DFT results

formula & symmetry & theory & remark & theoretical band gap [eV] & measured \\
\hline
AsGaSi$_4$ & P2$_1$2$_1$2$_1$ & DD-RSH-CAM with spin-orbit coupling & - & 1.73 & - \\
O$_4$SbSc & Cmmm & DFT-HSE06 & - & 3.46 & - \\
HgS & Pnma & DFT-HSE06 & - & 1.05 & HgS (α (trigonal)): band gap = 2.0 eV \\
MgCoB4 & Pbam & DFT-r2SCAN & - & 0.00 & - \\
MgZn2S3 & I-4m2 & DFT-HSE06 & - & 3.71 & - \\
Ge$_5$Si & Pbam & DFT-HSE06 & - & 0.92 & - \\
Ge$_3$S$_8$Si & C2 & DD-RSH-CAM with spin-orbit coupling & - & 3.36 & - \\
zinc-blende InSb & F$\bar{4}$3m & HSE06 with spin-orbit coupling & - & 0.08 & band gap = 0.17 eV (zincblende, 300 K) \\
AlCdCuHgTe$_5$Zn & P1 & DFT-HSE06 & - & 1.53 & - \\
Zn2BiSb3 & P41 & DFT-r2SCAN & - & 0.89 & - \\
Au$_3$Ba$_2$Bi$_3$Sr$_4$ & I4/mmm & r2SCAN+rVV10 & - & 0.63 & - \\
Li$_2$S$_3$Ti & P$\bar{1}$ & DFT-HSE06 & - & 1.66 & - \\
MgSe$_2$Zn & R3m & r2SCAN+rVV10 & - & 2.23 & - \\
Cr$_2$FO$_3$ & Pmn2$_1$ & DFT-HSE06 & - & 0.64 & - \\
BiNi$_2$O$_7$Y & Imma & r2SCAN+U & - & 0.00 & - \\
Ca$_3$Ce$_3$La$_7$N$_{13}$ & R3 & DFT-HSE06 & - & 1.78 & - \\
Ba$_3$Cs$_3$KSn$_4$Te$_{17}$Zn$_4$ & R3m & DFT-HSE06 & - & 1.13 & - \\
F$_2$MgO$_2$Ti & Cmmm & DFT-HSE06 & - & 4.46 & - \\
monoclinic O$_4$SiSr$_2$ & - & DFT-HSE06 & - & 6.35 & - \\
BeNi$_2$Si$_2$ & P$\bar{3}$m1 & DFT-PBEsol & - & 0.00 & - \\
Ag$_3$AlBe$_8$Ga$_2$O$_{14}$ & P$\bar{3}$m1 & DFT-HSE06 & - & 2.37 & - \\
BaCuO$_2$ & Cmcm & r2SCAN+U & - & 1.62 & - \\
Al$_2$O$_3$ & Pnnm & DFT-HSE06 & - & 6.10 & Al2O3 (sapphire, R-3c): band gap = 9.0 eV (300 K) \\
Br$_4$KSc & P2/c & DFT-HSE06 & - & 4.47 & - \\
TlIn3S3 & Pnnm & DFT-HSE06 & - & 1.44 & - \\
C$_2$HfSc$_2$ & P$\bar{3}$m1 & r2SCAN+D4 & - & 0.00 & - \\
LaN$_3$Nb$_2$O$_3$Sr & Pm & DFT-HSE06 & - & 2.63 & - \\
N$_{10}$Nb$_2$Sc$_7$Zr & R$\bar{3}$m & DFT-r2SCAN & - & 0.00 & - \\
ScAsSe3 & Pnma & DFT-HSE06 & - & 1.56 & - \\
Cd$_7$MgTe$_{16}$ & P$\bar{1}$ & DFT-HSE06 & - & 1.08 & - \\
MgTe & P6$_4$22 & DFT-HSE06 & - & 2.54 & MgTe (phase not stated): band gap = 3.5 eV (approximate) \\
CaSe$_2$Sn & P4/mmm & DFT-HSE06 & without spin-orbit coupling & 0.00 & - \\